Computed values

Task: estimate the r²SCAN result for Rh<sub>3</sub>Bi<sub>2</sub>As in Cmc2<sub>1</sub>.
Answer: unscreened Drude plasma energy 2.28 eV, minimum unscreened ħω_p over polarizations 1.98 eV, lowest plasmon energy 18.03 eV, opaque-surface solar absorptance α<sub>sol</sub> 43 %, visible transmittance T<sub>vis</sub> at a film thickness of 10 nm 20 % and energy width ΔE of the hyperbolic window 0.00 eV

Q: What does r²SCAN give for SrMg<sub>2</sub>CuAu<sub>4</sub> in R-3m?
A: The first-neighbor distance r(Cu–Au) is 2.62 Å, the first-neighbor distance r(Mg–Au) is 2.72 Å and the first-neighbor distance r(Sr–Au) is 3.28 Å.

Q: What does r²SCAN give for Ta<sub>12</sub>WO<sub>33</sub> in C2?
A: The Pugh's ductility index (B/G) is 2.38, the v<sub>l</sub> is 6.27 km s⁻¹, the transverse acoustic velocity is 3.25 km s⁻¹, the average elastic wave velocity v<sub>m</sub> is 3.64 km s⁻¹, the Debye characteristic temperature is 451 K and the minimum phonon thermal conductivity is 1.2 W/m-K.

Task: estimate the r²SCAN+rVV10 result for Bi<sub>2</sub>SeI in R-3m.
Answer: first-neighbor distance r(Bi–Se) 2.86 Å, nearest-neighbour spacing d(Bi–Bi) 3.01 Å and first-neighbor distance r(Bi–I) 3.26 Å

Q: What does r²SCAN shifted to the HSE06 gap give for Li<sub>3</sub>AgZr<sub>2</sub>S<sub>6</sub> in C2/m?
A: The calculated energy difference ΔE (absorption onset minus band gap) is 0.71 eV, the energy at which direct absorption first reaches 10 per micrometre is 2.76 eV, the 589 nm absorption coefficient due to k-conserving transitions is 1.8 per μm and the ideal solar conversion efficiency of a 0.5 micron thick PV cell without phonon-assisted absorption is 17.2 %.

Task: estimate the r²SCAN result for Fe<sub>3</sub>NiRh<sub>6</sub> in P2<sub>1</sub>/m.
Answer: Fermi-level DOS projected onto Fe 3d orbitals (per eV per Fe atom) 0.43, Fermi-level DOS projected onto Ni 3d orbitals (per eV per Ni atom) 0.99 and Fermi-level DOS projected onto Rh 4d orbitals (per eV per Rh atom) 0.80

Task: estimate the r²SCAN+rVV10 result for C<sub>8</sub>H<sub>10</sub>Cu<sub>2</sub>F<sub>4</sub>N<sub>4</sub>O<sub>2</sub> in P2<sub>1</sub>/c.
Answer: net magnetic moment μ 0.00 μB per atom

Q: What does r²SCAN give for HfCu<sub>4</sub>Be in R3m?
A: The mean Hf Bader volume is 13.4 Å^3, the mean Cu Bader volume is 14.3 Å^3 and the mean Be Bader volume is 3.7 Å^3.